First-principles data

orthorhombic NiZn2MgO4 (Cmmm) by MACE-MPA-0 (machine-learned potential) => polycrystalline shear wave velocity 3.815 km s⁻¹, ΘD (elastic) 589.5 K
Ag5Au3Sn (Imm2) by PET-OMAD-S (machine-learned potential) => polycrystalline shear wave velocity 1.445 km s⁻¹, ΘD (elastic) 187.8 K
tetragonal AuIn3Sr4N4 (I4mm) by SevenNet-0 (machine-learned potential) => polycrystalline shear wave velocity 1.992 km s⁻¹, ΘD (elastic) 242.3 K
tetragonal Al8Mn4ScHf (P4/mmm) by MACE-MPA-0 (machine-learned potential) => polycrystalline shear wave velocity 3.786 km s⁻¹, ΘD (elastic) 504.1 K
tetragonal AuCuRu4Sc6 (I4/mmm) by SevenNet-0 (machine-learned potential) => polycrystalline shear wave velocity 2.001 km s⁻¹, ΘD (elastic) 260.2 K
MoO3 (P4/nmm) by GGA-PBEsol => polycrystalline shear wave velocity 4.240 km s⁻¹, ΘD (elastic) 580.6 K [measured: MoO3 (Pnma): Debye temperature = 340 K (calorimetric, specific heat)]
monoclinic Cu3PtAg4 (C2/m) by PET-OMat-S (machine-learned potential) => polycrystalline shear wave velocity 1.795 km s⁻¹, ΘD (elastic) 242.2 K
trigonal Co4Fe3Ge2 (P-3m1) by GGA-PBEsol => polycrystalline shear wave velocity 3.095 km s⁻¹, ΘD (elastic) 461.5 K
orthorhombic CdZnCu4Ge2Se8 (Amm2) by PET-OMat-S (machine-learned potential) => polycrystalline shear wave velocity 2.125 km s⁻¹, ΘD (elastic) 248.1 K
monoclinic MnLiNaBr2Cl2 (Pm) by r²SCAN => polycrystalline shear wave velocity 2.011 km s⁻¹, ΘD (elastic) 230.6 K
monoclinic Au3AgPd4V4 (C2) by PET-OMat-S (machine-learned potential) => polycrystalline shear wave velocity 2.385 km s⁻¹, ΘD (elastic) 320.6 K
Ni2AlSiGe2 (P1) by SevenNet-l3i5 (machine-learned potential) => polycrystalline shear wave velocity 2.495 km s⁻¹, ΘD (elastic) 345.2 K
Ga8S8TeSe3 (Pmm2) by PET-OMat-S (machine-learned potential) => polycrystalline shear wave velocity 2.245 km s⁻¹, ΘD (elastic) 248.6 K
orthorhombic Zn3Ni6V2Ta (Cmmm) by PET-OMat-S (machine-learned potential) => polycrystalline shear wave velocity 2.813 km s⁻¹, ΘD (elastic) 405.1 K
tetragonal Zn2Co5Fe (I4/mmm) by GGA-PBEsol => polycrystalline shear wave velocity 2.787 km s⁻¹, ΘD (elastic) 418.0 K
rhombohedral GaAl3Mn3YO12 (R-3) by HSE (remark: not the ground state) => polycrystalline shear wave velocity 5.112 km s⁻¹, ΘD (elastic) 802.1 K